First-principles data

O_i near the a-HfO2/a-In2O3 interface (in amorphous In2O3, 2.3 Å away from interface 2, relaxed coordination 1 × In + 1 × O in charge state +2 and 3 × In in charge state -2) was studied in HISS (remark: one site in one model; a metastable level in HSE06; the glass itself may hold the carrier; the defect moves or rebonds away from this site; not converged with the cell's size; its depth differs with its charge; the same calculation in HSE06 missed its lab check), where its transition level above valence band of amorphous In2O3 (0/-1) equals 2.84 eV and its transition level above valence band of amorphous In2O3 (-1/-2) equals 2.10 eV.